Calculated properties

When the initial uptake of HfCl4 after the inhibitor ethanol (100 Pa; a full layer wherever it stays) on Cu(111) (bare) versus the hydroxylated monoclinic ZrO2(-111) surface (4.5 bridging OH groups per nm²) (P_prec = 10 Pa) is calculated with transition-state theory on r2SCAN+rVV10 (no better than guessing on published processes) (remark: this method missed its lab check on sticking probabilities; first steps on ideal surfaces, not a film's selectivity; the limits are for a further step that takes 1 s or no time; this approach missed its lab check on selectivity; uptake on ZrO2 is rough), the lower limit of log10 of the uptake rate on Cu(111) over that on ZrO2 (150 °C) is -3.0 and the upper limit of log10 of the uptake rate on Cu(111) over that on ZrO2 (150 °C) is 0.0.